{"compound": "YAl2", "space_group": "Fd-3m", "method": "PBEsol", "lowest optical phonon at the zone centre (negative if imaginary) [cm⁻¹]": 159.8}
{"compound": "AgCuSnBi", "space_group": "P3m1", "method": "MACE-MPA-0 (machine-learned potential)", "lowest optical phonon at the zone centre (negative if imaginary) [cm⁻¹]": 69.23}
{"compound": "Ag3Sn", "space_group": "Pm-3m", "method": "PET-OMAD-S (machine-learned potential)", "lowest optical phonon at the zone centre (negative if imaginary) [cm⁻¹]": 92.48}
{"compound": "niobium selenide NbSe2", "system": "nanosheet, +2.4% in-plane biaxial strain", "method": "PET-MAD-S 1.6 (machine-learned potential)", "lowest optical phonon at the zone centre (negative if imaginary) [cm⁻¹]": 105.3}
{"compound": "Hg3STe2", "space_group": "P3m1, trigonal", "method": "PET-OMat-S (machine-learned potential)", "lowest optical phonon at the zone centre (negative if imaginary) [cm⁻¹]": 18.55}
{"compound": "ReO3-type WO3", "system": "ε_[111] = +1.5%, uniaxial", "method": "PBE", "lowest optical phonon at the zone centre (negative if imaginary) [cm⁻¹]": -302.9}
{"compound": "Zn2SeTe", "space_group": "R3m, rhombohedral", "system": "+0.5% (0001) biaxial strain", "method": "LDA", "lowest optical phonon at the zone centre (negative if imaginary) [cm⁻¹]": 43.07}
{"compound": "ZnGeO2", "space_group": "P4/nmm, tetragonal", "method": "rVV10", "lowest optical phonon at the zone centre (negative if imaginary) [cm⁻¹]": -110.1}
{"compound": "In2GaPAs2", "space_group": "I-4m2", "method": "PBE", "lowest optical phonon at the zone centre (negative if imaginary) [cm⁻¹]": 56.95}
{"compound": "CaH2O2", "system": "sheet, +3% biaxial strain in its plane", "method": "r2SCAN", "lowest optical phonon at the zone centre (negative if imaginary) [cm⁻¹]": 237.2}
{"compound": "cadmium mercury telluride CdHgTe2", "space_group": "P3m1, trigonal", "method": "PET-OMat-S+D3(BJ) (machine-learned potential)", "lowest optical phonon at the zone centre (negative if imaginary) [cm⁻¹]": 21.32}
{"compound": "ZrHfCN", "space_group": "P4/mmm, tetragonal", "method": "PBEsol", "lowest optical phonon at the zone centre (negative if imaginary) [cm⁻¹]": 189.2}